## monoclinic hafnium dioxide (No. 14), Zr(Hf)-V(O) associate, charge +2, on the O site with 3 Hf at 2.04 to 2.14 Å, atom: Zr with 6 O at 2.03 to 2.21 Å, part of the defect
PBEsol ΔSCF on r2SCAN geometries results
remark: such values missed their lab check, which had only other elements
core-level Zr 3d binding-energy shift (relative to Zr on Hf's site at charge 0): 0.58 eV

## monoclinic zirconium oxide, Rh(Zr), charge -1, atom: Zr with 7 O at 2.06 to 2.30 Å, 3.6 Å from the defect
HSE06 ΔSCF on r2SCAN geometries results
remark: such values missed their lab check, which had only other elements
core-level Zr 3d binding-energy shift (relative to the perfect crystal): -0.41 eV

## ordered Hf0.5Zr0.5O2 (No. 7), V(O), polar orthorhombic phase, Hf and Zr in alternate (001) planes, charge +2, on the O site with 2 Hf at 2.04 to 2.14 Å and 1 Zr at 2.17 Å, atom: Zr with 6 O at 2.02 to 2.19 Å, 2.4 Å from the defect
r2SCAN ΔSCF results
remark: such values missed their lab check, which had only other elements
core-level Zr 3d binding-energy shift (relative to the perfect crystal): 0.31 eV
initial-state part of the Zr 3d shift (relative to the perfect crystal): 0.31 eV
final-state (screening) part of the Zr 3d shift (relative to the perfect crystal): 0.00 eV

## monoclinic ZrO2(001) on amorphous SiO2, Zr atom (bonded to 7 O at 2.05 to 2.27 Å; 6.3 Å into the monoclinic ZrO2 from the interface) in a stack
PBEsol ΔSCF on HSE06 geometries results
remark: atoms' shifts narrowly missed their lab check; one small model of the interface
core-level Zr 3d binding-energy shift (relative to the mean line inside the monoclinic ZrO2): 0.05 eV
initial-state part of the Zr 3d shift (relative to the mean line inside the monoclinic ZrO2): 0.06 eV
final-state (screening) part of the Zr 3d shift (relative to the mean line inside the monoclinic ZrO2): -0.01 eV